Crystal; Space group; Case; Theory; Remark; Configurational energy relative to the ordered P1 structure containing 58% unlike pairs [meV/atom]
Rh₈Al₅Ga₃; P1; P1 ordering, 50% unlike pairs; r2SCAN+SOC; doubtful: it includes the strain energy of another functional's geometry; -0.729